With r2SCAN+D3(BJ), we obtain for orthorhombic CaZnIn (Pnma, orthorhombic) an average DOS within approximately ±0.4 eV of the Fermi level of 0.374 states/eV per atom. Calculations on a neutral Co-on-Ge antisite in Co3Ga3Ge (R-3m) (28-atom cell) with optB88-vdW yield an average DOS within approximately ±0.4 eV of the Fermi level of 0.725 states/eV per atom, a spin polarisation in the vicinity of the Fermi level of -20.23 %, a total spin magnetic moment of the cell of 5.401 μB and a maximum site-projected spin moment of 1.377 μB. Calculations on Y8C4Bi (C2/m) with DFT-r2SCAN yield an average DOS within approximately ±0.4 eV of the Fermi level of 0.679 states/eV per atom. Calculations on a phosphorus substitutional on carbon (P_C) (site 2 of 4) in triclinic Hf5Ti2C7 (P-1, triclinic) (1 in 14) with DFT-HSE06 yield an average DOS within approximately ±0.4 eV of the Fermi level of 0.114 states/eV per atom. With DFT-r2SCAN, we obtain for CuGa4Al (I4/mcm) an average DOS within approximately ±0.4 eV of the Fermi level of 0.289 states/eV per atom. With rev-vdW-DF2, we obtain for trigonal ordered PtS0.5Se0.5Te (P-3m1, trigonal) an average DOS within approximately ±0.4 eV of the Fermi level of 0.424 states/eV per atom. Calculations on neutral antisite indium on the silver sublattice (In_Ag) (5-fold site) in tetragonal La2Ag3Zn4In (P-4m2, tetragonal) (30-atom cell) with r2SCAN+SOC yield an average DOS within approximately ±0.4 eV of the Fermi level of 0.621 states/eV per atom. Calculations on tetragonal InBi (P4/nmm, tetragonal) with DFT-PBEsol yield an average DOS within approximately ±0.4 eV of the Fermi level of 0.356 states/eV per atom.